Relaxed structures from a DFT study of the reaction Ni(iPr-dad)2* → Ni(iPr-dad)* + iPr-dad* on Ni/Si-terminated NiSi(111) precovered with 2.6 Si per nm²

They can include metastable forms and reference structures, such as a clean host or a free molecule. Learned potentials proposed many of the starting structures, and made any amorphous part.

A slab (Ni56Si68), relaxed in rev-vdW-DF2 with the first 68 atoms held:
124
Lattice="12.7812 0 0 -2.3901 12.0786 0 0 0 30" pbc="T T F"
Si 12.391 1.375 6
Si 5.402 4.395 6
Si 11.195 7.415 6
Si 4.207 10.434 6
Ni 7.761 0.351 6.214
Ni 0.773 3.371 6.214
Ni 6.566 6.391 6.214
Ni -0.422 9.41 6.214
Si 2.795 2.331 6.349
Si 8.588 5.351 6.349
Si 1.6 8.37 6.349
Si 7.393 11.39 6.349
Si 8.068 2.721 6.425
Si 1.08 5.741 6.425
Si 6.873 8.76 6.425
Si -0.115 11.78 6.425
Ni 10.09 1.681 6.56
Ni 3.102 4.701 6.56
Ni 8.895 7.721 6.56
Ni 1.907 10.74 6.56
Si 5.46 0.657 6.774
Si 11.253 3.677 6.774
Si 4.265 6.697 6.774
Si 10.058 9.716 6.774
Ni 4.741 2.824 7.511
Ni 10.534 5.844 7.511
Ni 3.546 8.863 7.511
Ni 9.339 11.883 7.511
Ni 1.213 1.257 7.78
Ni 7.007 4.277 7.78
Ni 0.018 7.296 7.78
Ni 5.811 10.316 7.78
Si 7.483 0.404 8.517
Si 0.494 3.424 8.517
Si 6.288 6.443 8.517
Si -0.701 9.463 8.517
Ni 8.646 2.4 8.731
Ni 1.658 5.42 8.731
Ni 7.451 8.439 8.731
Ni 0.463 11.459 8.731
Si 10.668 1.36 8.866
Si 3.16 1.75 8.942
Si 3.68 4.379 8.866
Si 8.953 4.77 8.942
Si 9.473 7.399 8.866
Si 1.965 7.789 8.942
Si 2.485 10.419 8.866
Si 7.758 10.809 8.942
Ni 5.182 0.71 9.077
Ni 10.975 3.73 9.077
Ni 3.987 6.749 9.077
Ni 9.78 9.769 9.077
Si 6.345 2.706 9.291
Si -0.643 5.725 9.291
Si 5.15 8.745 9.291
Si -1.838 11.765 9.291
Ni -0.167 1.853 10.028
Ni 5.627 4.873 10.028
Ni -1.362 7.892 10.028
Ni 4.432 10.912 10.028
Ni 9.087 0.286 10.296
Ni 2.099 3.305 10.296
Ni 7.892 6.325 10.296
Ni 0.903 9.345 10.296
Si 8.368 2.453 11.033
Si 1.38 5.472 11.033
Si 7.173 8.492 11.033
Si 0.185 11.512 11.033
Ni 3.744 1.423 11.239
Ni 9.537 4.442 11.239
Ni 2.549 7.461 11.239
Ni 8.342 10.482 11.239
Si 5.758 0.366 11.427
Si 11.036 0.772 11.441
Si 11.551 3.386 11.427
Si 4.048 3.792 11.441
Si 4.563 6.405 11.426
Si 9.841 6.812 11.441
Si 10.356 9.425 11.427
Si 2.853 9.831 11.441
Ni 6.066 2.748 11.605
Ni -0.923 5.767 11.605
Ni 4.871 8.787 11.605
Ni -2.117 11.807 11.605
Si 1.448 1.725 11.795
Si 7.241 4.744 11.795
Si 0.253 7.763 11.795
Si 6.046 10.783 11.795
Ni 7.702 0.885 12.547
Ni 0.715 3.905 12.548
Ni 6.507 6.924 12.547
Ni -0.481 9.944 12.547
Ni 9.919 2.281 12.807
Ni 2.931 5.3 12.808
Ni 8.723 8.321 12.808
Ni 1.735 11.339 12.808
Si 3.456 1.419 13.574
Si 9.249 4.44 13.573
Si 2.26 7.459 13.573
Si 8.053 10.479 13.574
Ni 11.466 0.447 13.72
Ni 4.478 3.465 13.72
Ni 10.271 6.486 13.72
Ni 3.282 9.505 13.72
Ni 1.054 1.57 13.995
Si 6.274 2.175 13.992
Si 11.909 2.758 14.024
Ni 6.848 4.591 13.996
Si -0.716 5.196 13.992
Si 4.92 5.776 14.024
Ni -0.141 7.61 13.995
Si 5.076 8.213 13.992
Si 10.713 8.797 14.025
Ni 5.653 10.63 13.996
Si -1.911 11.234 13.992
Si 3.725 11.816 14.024
Si 9.249 0.516 14.336
Si 2.262 3.533 14.335
Si 8.054 6.556 14.336
Si 1.066 9.574 14.336
Si 8.408 2.685 14.935
Si 1.419 5.701 14.933
Si 7.21 8.724 14.935
Si 0.223 11.742 14.935
